the study of adsorption in BEEF-vdW (on RPBE's structures) predicts that a (0 1 0)-oriented ScAu$_2$Ga surface in Cmcm, orthorhombic (slab: large) has a spread of the adsorption energy of H over BEEF-vdW's ensemble of 0.07 eV, a spread of the adsorption energy of S over BEEF-vdW's ensemble of 0.13 eV and a spread of the adsorption energy of H less that of S over BEEF-vdW's ensemble of 0.11 eV.

the study of adsorption in BEEF-vdW (on RPBE's structures) gives a (0 0 1)-oriented Zr$_{28}$Ti$_8$In$_8$Pb$_5$SnC$_{20}$Bi$_6$Te surface in Cm, monoclinic (slab: large) a spread of the adsorption energy of H over BEEF-vdW's ensemble of 0.06 eV, a spread of the adsorption energy of OH over BEEF-vdW's ensemble of 0.16 eV and a spread of the adsorption energy of H less that of OH over BEEF-vdW's ensemble of 0.12 eV.

the study of adsorption in BEEF-vdW (on RPBE's structures) gives the (10-10) surface of MoN in P63/mmc a spread of the adsorption energy of H over BEEF-vdW's ensemble of 0.11 eV, a spread of the adsorption energy of N over BEEF-vdW's ensemble of 0.16 eV and a spread of the adsorption energy of H less that of N over BEEF-vdW's ensemble of 0.20 eV.

the study of adsorption in BEEF-vdW (on RPBE's structures) gives a (10$\bar{1}$0)-oriented Nb$_3$Te$_4$ surface in P6$_3$/m, hexagonal (slab: large) a spread of the adsorption energy of H over BEEF-vdW's ensemble of 0.08 eV, a spread of the adsorption energy of N over BEEF-vdW's ensemble of 0.18 eV and a spread of the adsorption energy of H less that of N over BEEF-vdW's ensemble of 0.15 eV.

the study of adsorption in BEEF-vdW (on RPBE's structures) predicts that a (0 0 1)-oriented Pd$_9$Ge$_2$Si$_2$Te$_4$ surface in Cm, monoclinic (slab: large) has a spread of the adsorption energy of H over BEEF-vdW's ensemble of 0.09 eV, a spread of the adsorption energy of S over BEEF-vdW's ensemble of 0.12 eV and a spread of the adsorption energy of H less that of S over BEEF-vdW's ensemble of 0.12 eV.

the study of adsorption in BEEF-vdW (on RPBE's structures) predicts that a (0 1 0)-oriented Ir$_3$AuSn$_4$ surface in Pmn2$_1$, orthorhombic (slab: large) has a spread of the adsorption energy of H over BEEF-vdW's ensemble of 0.09 eV, a spread of the adsorption energy of S over BEEF-vdW's ensemble of 0.11 eV and a spread of the adsorption energy of H less that of S over BEEF-vdW's ensemble of 0.14 eV.

the study of adsorption in BEEF-vdW (on RPBE's structures) gives the (10-14) surface of Sc2PS in R-3m (slab: large) a spread of the adsorption energy of H over BEEF-vdW's ensemble of 0.23 eV, a spread of the adsorption energy of CO over BEEF-vdW's ensemble of 0.15 eV and a spread of the adsorption energy of H less that of CO over BEEF-vdW's ensemble of 0.14 eV.

the study of adsorption in BEEF-vdW (on RPBE's structures) gives a (0 0 1)-oriented Ge$_{34}$Sb$_5$ surface in P$\bar{1}$, triclinic a spread of the adsorption energy of H over BEEF-vdW's ensemble of 0.13 eV, a spread of the adsorption energy of OH over BEEF-vdW's ensemble of 0.20 eV and a spread of the adsorption energy of H less that of OH over BEEF-vdW's ensemble of 0.10 eV.

the study of adsorption in BEEF-vdW (on RPBE's structures) gives the (001) surface of HfZr2Ru2Pd2 in I4/mmm (slab: large) a spread of the adsorption energy of H over BEEF-vdW's ensemble of 0.07 eV, a spread of the adsorption energy of OH over BEEF-vdW's ensemble of 0.21 eV and a spread of the adsorption energy of H less that of OH over BEEF-vdW's ensemble of 0.20 eV.

the study of adsorption in BEEF-vdW (on RPBE's structures) gives a (0 0 1)-oriented Hf$_2$Zr$_4$Ru$_5$Pt$_2$ surface in I4/mmm, tetragonal (slab: large) a spread of the adsorption energy of H over BEEF-vdW's ensemble of 0.10 eV, a spread of the adsorption energy of OH over BEEF-vdW's ensemble of 0.11 eV and a spread of the adsorption energy of H less that of OH over BEEF-vdW's ensemble of 0.09 eV.

the study of adsorption in BEEF-vdW (on RPBE's structures) predicts that the (01-1) surface of Ag4Co3ReTe16 in P-1 (slab: large) has a spread of the adsorption energy of H over BEEF-vdW's ensemble of 0.10 eV, a spread of the adsorption energy of Cl over BEEF-vdW's ensemble of 0.15 eV and a spread of the adsorption energy of H less that of Cl over BEEF-vdW's ensemble of 0.12 eV.

the study of adsorption in BEEF-vdW (on RPBE's structures) predicts that a (02$\bar{2}$1)-oriented NiCo$_3$Sn$_6$Te$_6$ surface in R$\bar{3}$, rhombohedral has a spread of the adsorption energy of H over BEEF-vdW's ensemble of 0.07 eV, a spread of the adsorption energy of O over BEEF-vdW's ensemble of 0.26 eV and a spread of the adsorption energy of H less that of O over BEEF-vdW's ensemble of 0.28 eV.

the study of adsorption in BEEF-vdW (on RPBE's structures) gives a (1 1 2)-oriented Ti$_2$CuAuSi$_2$ surface in Immm, orthorhombic a spread of the adsorption energy of H over BEEF-vdW's ensemble of 0.06 eV.

the study of adsorption in BEEF-vdW (on RPBE's structures) gives a (1 0 0)-oriented CoTe$_3$ surface in P2$_1$/c, monoclinic (slab: large) a spread of the adsorption energy of H over BEEF-vdW's ensemble of 0.07 eV, a spread of the adsorption energy of S over BEEF-vdW's ensemble of 0.14 eV and a spread of the adsorption energy of H less that of S over BEEF-vdW's ensemble of 0.11 eV.

the study of adsorption in BEEF-vdW (on RPBE's structures) gives a (1 1 0)-oriented RbPtSb surface in P2$_1$3, cubic (slab: large) a spread of the adsorption energy of H over BEEF-vdW's ensemble of 0.10 eV, a spread of the adsorption energy of CO over BEEF-vdW's ensemble of 0.15 eV and a spread of the adsorption energy of H less that of CO over BEEF-vdW's ensemble of 0.09 eV.

the study of adsorption in BEEF-vdW (on RPBE's structures) predicts that a (0 0 1)-oriented B11 TiCu surface (slab: large) has a spread of the adsorption energy of H over BEEF-vdW's ensemble of 0.08 eV.

the study of adsorption in BEEF-vdW (on RPBE's structures) predicts that a (1 1 1)-oriented NiAg$_{27}$In$_4$ surface in Pm$\bar{3}$m, cubic (slab: large) has a spread of the adsorption energy of H over BEEF-vdW's ensemble of 0.09 eV, a spread of the adsorption energy of Cl over BEEF-vdW's ensemble of 0.14 eV and a spread of the adsorption energy of H less that of Cl over BEEF-vdW's ensemble of 0.14 eV.

the study of adsorption in BEEF-vdW (on RPBE's structures) predicts that a (0 1 0)-oriented ZrGa$_2$Ge surface in Cmcm, orthorhombic (slab: large) has a spread of the adsorption energy of H over BEEF-vdW's ensemble of 0.10 eV, a spread of the adsorption energy of OH over BEEF-vdW's ensemble of 0.15 eV and a spread of the adsorption energy of H less that of OH over BEEF-vdW's ensemble of 0.10 eV.

the study of adsorption in BEEF-vdW (on RPBE's structures) predicts that a (01$\bar{1}$2)-oriented HfTi$_2$CN$_2$ surface in P3m1, trigonal has a spread of the adsorption energy of H over BEEF-vdW's ensemble of 0.24 eV.

the study of adsorption in BEEF-vdW (on RPBE's structures) predicts that a (11$\bar{2}$2)-oriented Zr$_5$Sb$_3$N surface in P6$_3$/mcm, hexagonal (slab: large) has a spread of the adsorption energy of H over BEEF-vdW's ensemble of 0.08 eV.

the study of adsorption in BEEF-vdW (on RPBE's structures) gives a (2 1 0)-oriented TiCuGe surface in Pnma, orthorhombic (slab: large) a spread of the adsorption energy of H over BEEF-vdW's ensemble of 0.06 eV.

the study of adsorption in BEEF-vdW (on RPBE's structures) predicts that the (100) surface of Np4CN3 in Pm-3m (slab: large) has a spread of the adsorption energy of H over BEEF-vdW's ensemble of 0.22 eV, a spread of the adsorption energy of N over BEEF-vdW's ensemble of 0.16 eV and a spread of the adsorption energy of H less that of N over BEEF-vdW's ensemble of 0.16 eV.

the study of adsorption in BEEF-vdW (on RPBE's structures) predicts that the (100) surface of rock-salt TiN in Fm-3m (slab: large) has a spread of the adsorption energy of H over BEEF-vdW's ensemble of 0.22 eV.

the study of adsorption in BEEF-vdW (on RPBE's structures) predicts that the (001) surface of HfGeAs in P4/nmm (slab: large) has a spread of the adsorption energy of H over BEEF-vdW's ensemble of 0.09 eV.

the study of adsorption in BEEF-vdW (on RPBE's structures) gives a (0 0 1)-oriented HfSiAs surface in I4/mmm, tetragonal a spread of the adsorption energy of H over BEEF-vdW's ensemble of 0.06 eV.

the study of adsorption in BEEF-vdW (on RPBE's structures) gives a (1 1 1)-oriented Pd$_6$In$_2$B surface in Fm$\bar{3}$m, cubic (slab: large) a spread of the adsorption energy of H over BEEF-vdW's ensemble of 0.10 eV, a spread of the adsorption energy of S over BEEF-vdW's ensemble of 0.17 eV and a spread of the adsorption energy of H less that of S over BEEF-vdW's ensemble of 0.12 eV.

the study of adsorption in BEEF-vdW (on RPBE's structures) gives the (112) surface of LaPt2B2C in I4/mmm a spread of the adsorption energy of H over BEEF-vdW's ensemble of 0.11 eV, a spread of the adsorption energy of CH3 over BEEF-vdW's ensemble of 0.17 eV and a spread of the adsorption energy of H less that of CH3 over BEEF-vdW's ensemble of 0.24 eV.

the study of adsorption in BEEF-vdW (on RPBE's structures) gives a (0 0 1)-oriented Y$_4$InBi$_3$As surface in P4/nmm, tetragonal (slab: large) a spread of the adsorption energy of H over BEEF-vdW's ensemble of 0.17 eV, a spread of the adsorption energy of CO over BEEF-vdW's ensemble of 0.15 eV and a spread of the adsorption energy of H less that of CO over BEEF-vdW's ensemble of 0.14 eV.

the study of adsorption in BEEF-vdW (on RPBE's structures) predicts that a (01$\bar{1}$2)-oriented Ag$_4$ScSn$_3$Te$_8$ surface in R$\bar{3}$m, rhombohedral (slab: large) has a spread of the adsorption energy of H over BEEF-vdW's ensemble of 0.21 eV.